Calculated properties

| crystal | case | method | remark | ΔG° at 25 °C [kJ/mol] |
|---|---|---|---|---|
| aqueous conversion of [Ca(C4H5O6)(H2O)7]⁺ (square antiprismatic, singlet, ligand bound by 1 carboxyl O, protonated at alcohol O ×2 and carboxyl O) to [Ca(C4H5O6)(H2O)4]⁺ (capped trigonal prismatic, singlet, ligand bound by 1 alcohol OH and 2 carboxyl O, protonated at alcohol O, carboxyl O and coordinated alcohol O) | balanced by liquid water; ligand, in any protonation state: L-tartrate | r2SCAN-D4/SMD//B3LYP-D4 with no outer waters | not checked against measurements | -5.2 |
| aqueous conversion of [Ge(C2H4O2)(OH)(H2O)]⁺ (distorted trigonal pyramidal, singlet, ligand bound by 1 carboxyl O, protonated at carboxyl O) to [Ge(C2H3O2)(H2O)2]⁺ (trigonal pyramidal, singlet, ligand bound by 1 carboxyl O) | balanced by liquid water; ligand, in any protonation state: acetate | PBE0-D3(BJ)/SMD//B3LYP-D4 with no outer waters | not checked against measurements | 11.4 |
| aqueous conversion of [Sr(C6H5O2)(H2O)7]⁺ (square antiprismatic, singlet, ligand bound by 1 phenolic O, protonated at phenolic O) to [Sr(C6H5O2)(H2O)5]⁺ (pentagonal bipyramidal, singlet, ligand bound by 1 phenolic O and 1 phenolic OH, protonated at coordinated phenolic O) | balanced by liquid water; ligand, in any protonation state: catecholate | LC-ωPBE-D3(BJ)/SMD//B3LYP-D4 with no outer waters | not checked against measurements | -8.7 |
| the aqueous conversion of [Y(C6H5O2)(H2O)6]²⁺ (dodecahedral, singlet, ligand bound by 1 phenolic O and 1 phenolic OH, protonated at coordinated phenolic O) to [Y(C6H5O2)(H2O)7]²⁺ (square antiprismatic, singlet, ligand bound by 1 phenolic O, protonated at phenolic O) | balanced by liquid water; ligand, in any protonation state: catecholate | r2SCAN-D4/SMD//B3LYP-D4 with no outer waters | not checked against measurements | 8.5 |